Within HSE06, on the structure from r2SCAN, Rb2WMo2O10 [P212121, #19] is found to have an ion-clamped dielectric constant from the HSE06 hybrid functional of 3.21.